| Compound | Symmetry | Functional | Result |
|---|---|---|---|
| NiSc₂S | Cmcm | DFT-r2SCAN | modulus of rigidity (G) 48 GPa; Young modulus 125 GPa |
| Cd2SeS | P3m1 | PBEsol, with HSE06's band energies | electron mobility weighted by the density-of-states effective mass to the power 3/2 32 cm2/V·s; p-type weighted mobility μ_p(m_d*/m_0)^(3/2) 31 cm2/V·s; in-plane hole mobility (ab plane of a tetragonal, trigonal or hexagonal crystal) 67 cm2/V·s; mobility of electrons along the unique axis c of a uniaxial crystal 570 cm2/V·s; μ_amb 94 cm2/V·s |
| TiPtZn2 | Fm-3m | DFT-r2SCAN | solar absorptance of a flat surface 50 %; luminous transmittance in daylight (10 nm film) 26 %; LSPR quality factor −ε′/ε″ (λ = 300 nm) 0.00; R(300 nm) 47 % |
| Tl4As2S5 | Cm | an optimally tuned hybrid (PBE-based) | short-range HFX fraction α_SR (tuned) 21.2 %; Wannier function spread (tuning orbital) 2.86 Å² |